Ga3NAs2 in P3m1, +1% uniaxial strain along [0001], other dimensions held
functional: GGA-PBE
mean distance to the nearest neighbour: 2.238 Å
shortest distance from N to its first shell of neighbours: 1.968 Å
longest distance from N to its first shell of neighbours: 1.968 Å

Mo2PtAg in No. 25, uniaxial ε_[010] = -3.6%, ε⊥ = 0
functional: DFT-LDA
mean distance to the nearest neighbour: 2.648 Å
shortest distance from Ag to its first shell of neighbours: 2.659 Å
longest distance from Ag to its first shell of neighbours: 2.825 Å

HfTi4N5 in Immm, +3.6% shear strain between [010] and [001]
functional: GGA-PBE
mean distance to the nearest neighbour: 2.133 Å
shortest distance from N to its first shell of neighbours: 2.116 Å
longest distance from N to its first shell of neighbours: 2.209 Å

Ba2ScTaO6 in No. 25, -3% biaxial strain in (010), no Poisson relaxation
functional: GGA-PBEsol
mean distance to the nearest neighbour: 2.125 Å
shortest distance from O to its first shell of neighbours: 1.953 Å
longest distance from O to its first shell of neighbours: 2.184 Å

Mg3Cu5 in No. 21, uniaxial ε_[001] = +2%, ε⊥ = 0
functional: GGA-PBEsol
mean distance to the nearest neighbour: 2.632 Å
shortest distance from Mg to its first shell of neighbours: 2.623 Å
longest distance from Mg to its first shell of neighbours: 2.827 Å

Hg2SSe in No. 8, +2.4% biaxial strain in (001), no Poisson relaxation
functional: GGA-PBEsol
mean distance to the nearest neighbour: 2.622 Å
shortest distance from Se to its first shell of neighbours: 2.680 Å
longest distance from Se to its first shell of neighbours: 2.704 Å

TaWRh6 in No. 123
functional: r2SCAN meta-GGA
mean distance to the nearest neighbour: 2.705 Å
lattice constant a: 3.853 Å
lattice constant c: 7.716 Å
mean distance from the Rh site to its 12 nearest neighbours: 2.726 Å

W2MoO9 in No. 65, uniaxial ε_[001] = +1.5%, ε⊥ = 0
functional: GGA-PBEsol
mean distance to the nearest neighbour: 1.908 Å
shortest distance from O to its first shell of neighbours: 1.897 Å
longest distance from O to its first shell of neighbours: 1.930 Å

CuNi4GaSe8 in No. 216, +1.5% biaxial strain in (110), no Poisson relaxation
functional: GGA-PBEsol
mean distance to the nearest neighbour: 2.413 Å
shortest distance from Cu to its first shell of neighbours: 2.416 Å
longest distance from Cu to its first shell of neighbours: 2.423 Å

SnSi5C2 in No. 8, +3% biaxial strain in (001), no Poisson relaxation
functional: r2SCAN meta-GGA
mean distance to the nearest neighbour: 2.076 Å
shortest distance from Si to its first shell of neighbours: 1.935 Å
longest distance from Si to its first shell of neighbours: 2.447 Å

Hf3TiN4 in No. 221, uniaxial ε_[111] = +2.4%, ε⊥ = 0
functional: GGA-PBEsol
mean distance to the nearest neighbour: 2.236 Å
shortest distance from Hf to its first shell of neighbours: 2.236 Å
longest distance from Hf to its first shell of neighbours: 2.236 Å

Tl2GeCl3I3 in No. 160, +3% biaxial strain in (0001), no Poisson relaxation
functional: rev-vdW-DF2
mean distance to the nearest neighbour: 2.738 Å
shortest distance from Ge to its first shell of neighbours: 2.336 Å
longest distance from Ge to its first shell of neighbours: 2.336 Å

dihafnium sulfide (Hf2S) in No. 194, +1% biaxial strain in (11-20), no Poisson relaxation
functional: GGA-PBE
mean distance to the nearest neighbour: 2.653 Å
shortest distance from Hf to its first shell of neighbours: 2.653 Å
longest distance from Hf to its first shell of neighbours: 2.657 Å

platinum disulphide (PtS2), ultrathin sheet
functional: GGA-PBEsol
mean distance to the nearest neighbour: 2.378 Å
height between the outermost atoms: 2.442 Å
lattice constant a: 3.534 Å
mean distance from the S site to its 3 nearest neighbours: 2.378 Å

Ga2TeSe in No. 187, uniaxial ε_[11-20] = +2%, ε⊥ = 0
functional: PBE+D3(BJ)
mean distance to the nearest neighbour: 2.517 Å
shortest distance from Se to its first shell of neighbours: 2.527 Å
longest distance from Se to its first shell of neighbours: 2.543 Å

Ga3InN4 in Cmmm, on the lattice of Sc3InN4
functional: DFT-LDA
mean distance to the nearest neighbour: 2.201 Å
mean distance from the Ga site to its 6 nearest neighbours: 2.215 Å

InGa7Se7S in No. 156, +1.5% shear, axes [1-100] and [0001]
functional: r²SCAN+D3(BJ)
mean distance to the nearest neighbour: 2.457 Å
shortest distance from S to its first shell of neighbours: 2.385 Å
longest distance from S to its first shell of neighbours: 2.385 Å

Ru11Mo in No. 25, uniaxial ε_[100] = +3%, ε⊥ = 0
functional: GGA-PBE
mean distance to the nearest neighbour: 2.670 Å
shortest distance from Ru to its first shell of neighbours: 2.657 Å
longest distance from Ru to its first shell of neighbours: 2.812 Å

KCuO in I4/mmm, on the lattice of RbCuO
functional: r2SCAN meta-GGA
mean distance to the nearest neighbour: 2.153 Å
mean distance from the K site to its 4 nearest neighbours: 2.860 Å

Fe2Ga in No. 65, cell parameters taken from Fe2Sn
functional: GGA-PBEsol
mean distance to the nearest neighbour: 2.484 Å
mean distance from the Ga site to its 14 nearest neighbours: 2.793 Å

Ga2AsSb in P-4m2, on the lattice of In2AsSb
functional: GGA-PBEsol
mean distance to the nearest neighbour: 2.703 Å
mean distance from the Ga site to its 4 nearest neighbours: 2.730 Å

TiC in Fm-3m, on the lattice of VC
functional: DFT-LDA
mean distance to the nearest neighbour: 2.046 Å
mean distance from the Ti site to its 6 nearest neighbours: 2.046 Å

WMoO6 in No. 4, +2% biaxial strain in (001), no Poisson relaxation
functional: GGA-PBEsol
mean distance to the nearest neighbour: 1.793 Å
shortest distance from O to its first shell of neighbours: 1.731 Å
longest distance from O to its first shell of neighbours: 2.103 Å

AuScO2 in No. 194, under biaxial strain of +1.5% in the (0001) plane
functional: GGA-PBEsol
remark: doubtful
mean distance to the nearest neighbour: 2.053 Å
shortest distance from O to its first shell of neighbours: 2.031 Å

Ta2W3MoN6 in No. 38, uniaxial ε_[010] = +4.5%, ε⊥ = 0
functional: GGA-PBE
mean distance to the nearest neighbour: 2.212 Å
shortest distance from N to its first shell of neighbours: 2.186 Å
longest distance from N to its first shell of neighbours: 2.268 Å

Ca4FeTaO8 in No. 65, cell parameters taken from Sr4FeTaO8
functional: GGA-PBEsol
mean distance to the nearest neighbour: 2.077 Å
mean distance from the Ca site to its 9 nearest neighbours: 2.667 Å

Zn2SSe in No. 8, +3.6% shear, axes [001] and [010]
functional: GGA-PBEsol
mean distance to the nearest neighbour: 2.351 Å
shortest distance from Zn to its first shell of neighbours: 2.320 Å
longest distance from Zn to its first shell of neighbours: 2.442 Å

Ni3Cu2Al5 in P4/mmm, +3% uniaxial strain along [110], other dimensions held
functional: GGA-PBE
mean distance to the nearest neighbour: 2.515 Å
shortest distance from Cu to its first shell of neighbours: 2.589 Å
longest distance from Cu to its first shell of neighbours: 2.999 Å

HfZrAlN3 in No. 156, cell parameters taken from HfZrCrN3
functional: r2SCAN meta-GGA
mean distance to the nearest neighbour: 2.156 Å
mean distance from the Al site to its 6 nearest neighbours: 2.123 Å

NbWTe4 in No. 187, uniaxial ε_[1-100] = +3%, ε⊥ = 0
functional: rev-vdW-DF2
mean distance to the nearest neighbour: 2.776 Å
shortest distance from Te to its first shell of neighbours: 2.753 Å
longest distance from Te to its first shell of neighbours: 2.815 Å

CsBa2PI2 in P-6m2, +2.25% shear strain between [0001] and [11-20]
functional: DFT-LDA
mean distance to the nearest neighbour: 3.367 Å
shortest distance from P to its first shell of neighbours: 3.146 Å
longest distance from P to its first shell of neighbours: 3.180 Å

ScGaAlN3 in No. 156, +5.4% shear, axes [1-100] and [11-20]
functional: GGA-PBE
mean distance to the nearest neighbour: 2.088 Å
shortest distance from Sc to its first shell of neighbours: 2.187 Å
longest distance from Sc to its first shell of neighbours: 2.223 Å